When ScInO3 (space group P6_3/mmc, #194) (under biaxial strain of +1.5% in the (10-10) plane) is calculated with CHGNet 0.3.0 (machine-learned potential), the energy relative to the unstrained cell is 2.947 meV/atom and the mean in-plane stress, positive in tension is 2.417 GPa.